compound	space group	system	method	remark	volume [Å³ per atom]
Mo3NiTa2	R-3m, #166	-	PBEsol	-	16
AlCoPtTi	F-43m, #216	-	r²SCAN	not the ground state	14
Pb2SSe2Sn	P-3m1, #164	-	PET-OMAD-S (machine-learned potential)	-	27
CoMn	Pm-3m, #221	-	HISS	doubtful	15
S3SeSn4Te4	P3m1, #156	-	BEEF-vdW	doubtful: it relaxed to a cell whose proportions differ from the given one's by over 8%	31
Zn2PdPt3Si4	C2	-	r²SCAN+SOC	-	16
Mo5Ta	P2/m, #10	+2% uniaxial strain along [100]	WC	-	16
MoScV4	F-43m, #216	-	HSE06	-	15
Mg4SeTe3	I-42m, #121	-	PBEsol	-	31
As3MgO6Rb	R3, #146	-	PBEsol+D3	-	17
HgPtS2	P3m1, #156	-	r²SCAN	-	24
AlB4N5	Imm2	-1% biaxial strain in the (001) plane	PBEsol	-	7
BaO6Pb2Ru	R-3, #148	-	HSE06	-	16
InPPd5	P4/mmm, #123	-	PBEsol	-	15
ClCsO6Pd	P312, #149	-	LDA	-	15
AlGaO3SZn	P1, #1	-	HSE06	-	14